Calculated properties

Crystal  Space group  Case  Functional  Remark  Surface energy [J/m²]  experiment
ZnGeCSe  R3m  (11-20) surface, 5.3 Å film  PET-OMAD-S (machine-learned potential)  -  0.64  -
GeSiCSn(11-20) surface  R3m, #160  d_slab = 3.7 Å  PBE  doubtful: it includes the strain energy of another functional's geometry  0.85  -
ordered Sn0.5Ge0.5O2(001) surface  I4_1/a, #88  d_slab = 5.5 Å  SevenNet-l3i5 (machine-learned potential)  -  0.52  -
InAuNiSn(11-20) surface  P3m1, #156  d_slab = 4.2 Å  MACE-MPA-0 (machine-learned potential)  -  0.71  -
AuGaTe2(11-20) surface  R3m, #160  d_slab = 4.4 Å  MACE-MPA-0 (machine-learned potential)  -  0.09  -
Al3BP4(010) surface  Cm, #8  d_slab = 3.7 Å  MACE-MPA-0 (machine-learned potential)  -  0.53  -
theta-Al2Cu  I4/mcm  (100) surface, 12.0 Å film  EAM (force field)  -  1.31  -
FeB-type TiSi(010) surface  Pnma, #62  d_slab = 3.6 Å  PBE  doubtful: it includes the strain energy of another functional's geometry  1.97  -
FeB(001) surface  Cmcm, #63  d_slab = 7.4 Å  PBEsol  -  3.45  -
ordered Hf0.5Ti0.5O2(001) surface  P2_1, #4  d_slab = 5.0 Å  PBEsol+U  doubtful: it includes the strain energy of another functional's geometry  2.51  -
NaBiTe2(11-20) surface  R3m, #160  d_slab = 10.5 Å  r²SCAN  doubtful: it includes the strain energy of another functional's geometry  0.06  -
CuO(101) surface  P4_2/mmc, #131  d_slab = 7.7 Å  PBE+U  doubtful: it includes the strain energy of another functional's geometry  0.87  -
hcp Ru(10-10) surface  -  d_slab = 11.7 Å  EAM (force field)  -  2.93  -
columbite TiO2(010) surface  -  d_slab = 11.0 Å  PBEsol  -  1.01  TiO2 (rutile, P42/mnm): mean surface energy 2.2 J/m² (surface enthalpy)
K2PtC2(11-20) surface  P-3m1, #164  d_slab = 7.6 Å  r²SCAN  -  0.44  -
rock-salt HfN(001) surface  -  d_slab = 9.0 Å  MACE-MPA-0 (machine-learned potential)  -  1.36  -
YAuPb(110) surface  F-43m, #216  d_slab = 9.5 Å  PBE  -  1.03  -
NiZnGa4  C2/m  (100) surface, 6.7 Å film  PET-OMat-S (machine-learned potential)  -  0.65  -
TaGeSi(0001) surface  P3_212, #153  d_slab = 6.7 Å  PBEsol  -  2.29  -
LiIr3(100) surface  Imm2, #44  d_slab = 8.0 Å  PBEsol  -  2.89  -
nickeline (NiAs)  P63/mmc  (10-10) surface, 15.6 Å film  r²SCAN+rVV10  doubtful: it includes the strain energy of another functional's geometry  1.17  -
In2CTe(11-20) surface  R3m, #160  d_slab = 4.0 Å  PET-OMAD-S+D3(BJ) (machine-learned potential)  -  0.73  -
Fe5CoNi4  P2/m  (110) surface, 8.5 Å film  PBEsol  -  2.89  -
ScGaAl2P4(110) surface  P4/mmm, #123  d_slab = 12.9 Å  SevenNet-0 (machine-learned potential)  -  0.45  -